When Va$_{Se}$ (q = 0) (next to 3 Mn and 1 V) in MnSe$_{3}$V (Pm, monoclinic) (supercell of 30 atoms) is calculated with rVV10 (remark: doubtful), the highest spin moment of any atom is 3.467 μB.
When the (100) surface of GdOCl (gadolinium oxide chloride) (P4/nmm, tetragonal) (t$_{film}$ = 7.8 Å) is calculated with r²SCAN, the highest spin moment of any atom is 6.923 μB.
When Cl substituting for O (6-fold site) in Ca4O3F2 (C2/m) (1 in 9) is calculated with r²SCAN, the highest spin moment of any atom is 0.044 μB.
We ran r²SCAN on the (110) surface of Co$_{4}$Ni$_{4}$Pt (I4/mmm, tetragonal) (t$_{film}$ = 21.2 Å) and found that its highest spin moment of any atom is 2.159 μB.
We ran r2SCAN+rVV10 on Bi$_{2}$F$_{8}$Fe (C2/m, monoclinic) and found that its highest spin moment of any atom is 3.522 μB.
We ran rMS-RPBEl on K$_{2}$O$_{4}$OsRb (I$\bar{4}$m2, tetragonal) and found that its highest spin moment of any atom is 0.603 μB.
We ran BEEF-vdW on AgCrSrTe$_{3}$ (P2$_{1}$/m, monoclinic) and found that its highest spin moment of any atom is 3.217 μB.
We ran r²SCAN on Re substituting for In in wolframite-type InVO4 (P2/c) (1 in 4) (remark: doubtful) and found that its highest spin moment of any atom is 1.185 μB.
When Ir$_{Fe}$ in Ba$_{2}$FeO$_{6}$Ru (Fm$\bar{3}$m, cubic) (1/4 substitution) is calculated with HSE06 (remark: not the ground state; doubtful), the highest spin moment of any atom is 4.155 μB.
When the (101) U2O2Te surface (I4/mmm) (film thickness 7.4 Å) is calculated with vdW-DF2, the highest spin moment of any atom is 2.733 μB.
When Mn$_{2}$S$_{6}$Ti (P$\bar{3}$m1, trigonal) is calculated with r²SCAN, the highest spin moment of any atom is 3.135 μB.
We ran HSE06 on the (11$\bar{2}$0) surface of Cl$_{6}$GeKV (P312, trigonal) (t$_{film}$ = 6.5 Å) (remark: doubtful: the result may have an error that comes from the set-up or the analysis) and found that its highest spin moment of any atom is 1.783 μB.
When BaCu3O4 (Cmmm) is calculated with optPBE-vdW (remark: doubtful: the moment doesn't fit the electron count, so bands are partly filled on this k-mesh), the highest spin moment of any atom is 0.284 μB.
When the (10$\bar{1}$0) surface of AlCu$_{2}$FeO$_{4}$ (P$\bar{3}$m1, trigonal) (t$_{film}$ = 7.3 Å) is calculated with r²SCAN, the highest spin moment of any atom is 3.978 μB.
When orthorhombic copper metagermanate is calculated with rVV10 (remark: not the ground state), the highest spin moment of any atom is 0.645 μB.
When the (001) surface of PaCl$_{4}$ (protactinium(IV) chloride) (I4$_{1}$/amd, tetragonal) (t$_{film}$ = 7.5 Å) is calculated with PBEsol, the highest spin moment of any atom is 0.974 μB.
When orthorhombic perovskite ytterbium orthochromite is calculated with mTASK (remark: 4f levels left out; 4f moments left out), the highest spin moment of any atom is 3.045 μB. Measurements on it find an ordered moment of 2.8 μB (for Cr, 4.2 K).
When a (101) film of EuAgSeF (about 11 Å thick, with S for the outermost Se) is calculated with HSE06, the highest spin moment of any atom is 6.872 μB.
When CrMgO$_{7}$P$_{2}$ (C2, monoclinic) is calculated with GAM, the highest spin moment of any atom is 3.781 μB.
We ran TASK on CuF$_{6}$NaSr (P312, trigonal) and found that its highest spin moment of any atom is 1.164 μB.
When N$_{i}$ (q = 0) in Cr$_{5}$S$_{8}$ (C2/m, monoclinic) (supercell of 26 atoms) is calculated with r²SCAN (remark: not the ground state), the highest spin moment of any atom is 2.918 μB.
We ran HSE06 on a sheet of Cl$_{2}$MnO$_{2}$Sn$_{2}$ (C2/m, monoclinic) (number of layers: 1) (remark: not the ground state) and found that its highest spin moment of any atom is 4.351 μB.
We ran PBEsol on the (110) surface of CrGeO4 (I41md) (4.4 Å film) and found that its highest spin moment of any atom is 1.571 μB.
We ran PBEsol on vesignieite (BaCu$_{3}$H$_{2}$O$_{10}$V$_{2}$) (C2/m, monoclinic) (remark: not the ground state) and found that its highest spin moment of any atom is 0.628 μB.